single Pd atom on freestanding 1T-SnS₂ monolayer with one S vacancy in the top S layer, where it lands from above / r2SCAN+rVV10 / net Bader charge of Pd -0.38 e / Hirshfeld moment on Pd 0.00 Bohr magnetons / M_tot 0 Bohr magnetons / shortest palladium–tin distance 2.61 angstrom
Pd/h-BN free-standing monolayer with a pentagon-heptagon grain boundary, tilt angle 21.8°, homoelemental B-B bonds (one Pd atom), where it lands from below / r2SCAN+rVV10 / net Bader charge of Pd 0.13 e / Hirshfeld moment on Pd 0.00 Bohr magnetons / M_tot 0 Bohr magnetons / shortest palladium–boron distance 2.28 angstrom
additional palladium atom in the amorphous W₂N matrix, relaxed from the largest voids, mean over sites / r²SCAN (remark: a learned potential made the glass) / QTAIM charge of Pd at the saddle point of the hop with the smallest migration barrier -0.25 e / V_Bader(Pd) at the lowest-barrier saddle point 16.7 Å3 / local magnetic moment of Pd at the transition state of the lowest-barrier jump 0.0 Bohr magnetons / shortest interatomic distance to Pd at the saddle point of the minimum-barrier jump 2.25 angstrom
lone palladium adatom on suspended monolayer 1H-MoSe₂ with one oxygen dopant replacing an Se atom of the upper face, where it lands from below / r2SCAN+rVV10 / net Bader charge of Pd 0.08 e / Hirshfeld moment on Pd 0.00 Bohr magnetons / M_tot 0 Bohr magnetons / shortest palladium–selenium distance 2.41 angstrom / shortest palladium–molybdenum distance 2.90 angstrom
Ta (space group Im3̄m), Pd_Ta at the (112) CTB, after sliding sideways from the ideal structure / r²SCAN / palladium Bader net charge at the nearest site to the fault plane -1.30 e / distance between palladium and its closest atom, for Pd on the site nearest the fault plane 2.827 angstrom / Bader charge of Pd far from the fault -1.34 e / dNN(Pd) far from the fault 2.862 angstrom / relaxation volume Ω_rel in the bulk-like region distant from the fault -3.9 Å3
single Pd atom on freestanding pristine monolayer 1T-HfSe₂, where it lands / r2SCAN+rVV10 / net Bader charge of Pd -0.15 e / Hirshfeld moment on Pd 0.00 Bohr magnetons / M_tot 0 Bohr magnetons / shortest palladium–selenium distance 2.44 angstrom / shortest palladium–hafnium distance 2.90 angstrom
one Pd atom on a free-standing graphene membrane with a F-terminated nanopore made by removing one six-membered ring, with 6 rim atoms bearing one F each, where it lands / r2SCAN+rVV10 / net Bader charge of Pd 0.26 e / Hirshfeld moment on Pd 0.00 Bohr magnetons / M_tot 0 Bohr magnetons / shortest palladium–carbon distance 2.04 angstrom
lone palladium adatom on suspended monolayer 1H-MoTe₂ with one oxygen dopant replacing an Te atom of the upper face, where it lands from above / r2SCAN+rVV10 / net Bader charge of Pd -0.05 e / Hirshfeld moment on Pd 0.00 Bohr magnetons / M_tot 0 Bohr magnetons / shortest palladium–tellurium distance 2.55 angstrom / shortest palladium–molybdenum distance 2.74 angstrom
one Pd adatom on free-standing monolayer 1H-MoS₂ with one Mo replaced by Re, where it lands / r2SCAN+rVV10 / net Bader charge of Pd 0.22 e / shortest palladium–sulfur distance 2.31 angstrom / shortest palladium–molybdenum distance 2.79 angstrom
single Pd atom on freestanding 1T-PtS₂ monolayer with one S vacancy in the top S layer, where it lands from below / r2SCAN+rVV10 / net Bader charge of Pd 0.30 e / Hirshfeld moment on Pd 0.00 Bohr magnetons / M_tot 0 Bohr magnetons / shortest palladium–sulfur distance 2.19 angstrom / shortest palladium–platinum distance 2.63 angstrom
Ir (space group Fm3̄m), substitutional Pd on the Ir site at the (111) intrinsic stacking fault / r²SCAN / palladium Bader net charge at the nearest site to the fault plane 0.04 e / distance between palladium and its closest atom, for Pd on the site nearest the fault plane 2.737 angstrom / Bader charge of Pd far from the fault 0.05 e / dNN(Pd) far from the fault 2.74 angstrom / relaxation volume Ω_rel in the bulk-like region distant from the fault 0.5 Å3
RuAl (space group Pm3̄m), Pd_Ru / r²SCAN / Pd Bader charge -1.58 e / Pd magnetic moment 0.0 Bohr magnetons / relaxation volume 1.0 Å3 / closest Pd-Al contact 2.63 angstrom / closest Pd-Ru contact 2.97 angstrom
TiN (space group Fm3̄m), Pd_N / r²SCAN / Pd Bader charge -1.08 e / Pd magnetic moment 0.0 Bohr magnetons / relaxation volume 14.1 Å3 / closest Pd-Ti contact 2.36 angstrom / closest Pd-N contact 3.01 angstrom
single Pd atom on freestanding 1T-ZrS₂ monolayer with one S vacancy in the top S layer, where it lands from above / r2SCAN+rVV10 / net Bader charge of Pd -0.74 e / Hirshfeld moment on Pd 0.00 Bohr magnetons / M_tot 0 Bohr magnetons / shortest palladium–zirconium distance 2.68 angstrom
Al₃Sc (space group Pm3̄m), Pd_Al at the (111) CTB, a mirror twin / r2SCAN (VASP) / palladium Bader net charge at the nearest site to the fault plane -2.0 e / distance from Pd on the site closest to the fault plane to its nearest Al neighbor 2.693 angstrom / Pd off-site displacement (site nearest the fault plane) 0.05 angstrom / Bader charge of Pd far from the fault -1.9 e / shortest Pd–Al bond length far from the fault 2.801 angstrom / Pd off-site displacement (far from the fault plane) 0.01 angstrom
one Pd atom on free-standing monolayer 1H-NbS2 with two S vacancies, one in each face and as close as they can be, where it lands / rev-vdW-DF2 / net Bader charge of Pd -0.59 e / Hirshfeld moment on Pd 0.00 Bohr magnetons / M_tot 0 Bohr magnetons / shortest palladium–niobium distance 2.56 angstrom
one Pd atom on free-standing pristine monolayer InSe, where it lands / r2SCAN+rVV10 / net Bader charge of Pd -0.20 e / Hirshfeld moment on Pd 0.00 Bohr magnetons / M_tot 0 Bohr magnetons / shortest palladium–selenium distance 2.54 angstrom / shortest palladium–indium distance 2.63 angstrom
Ge (space group Fd3̄m), Pd_i at the (111) ESF, charge 0 / r2SCAN (VASP) / Bader charge of Pd at the lowest-energy site in or adjacent to the fault -0.4 e / minimum Pd–Ge separation for the most stable site at or adjacent to the fault 2.471 angstrom / Bader charge of Pd far from the fault -0.3 e / shortest Pd–Ge bond length far from the fault 2.473 angstrom / relaxation volume Ω_rel in the bulk-like region distant from the fault 14.9 Å3